DFT results

rhombohedral CoPt₂Ni intermetallic in R-3m, (11-20)-oriented surface, 12.0 Å film by r²SCAN → net moment 0.88 μB per atom
tetragonal FeSr₂O₃Br in P4/nmm by HSE06+D3(BJ) → net moment 0.71 μB per atom
monoclinic ordered LaAl₀.₅Ga₀.₅O₃ in P2₁/c by PBEsol → shear modulus (Hill average) 83.77 GPa, Young's modulus (Hill average) 217.9 GPa, highest zone-centre vibration of the computed cell 727.3 cm⁻¹, energy of mixing from LaGaO3 and LaAlO3 in the Pnma structure 5.216 meV/atom, Poisson's ratio (Hill average) 0.300, longitudinal speed of sound in a polycrystal 6.500 km/s
trigonal AuIn₂ intermetallic in P31m, Pd-for-Au substitution (site 1 of 2), 1 in 9 by r²SCAN → density of states within about 0.4 eV of the Fermi level 0.404 states/eV per atom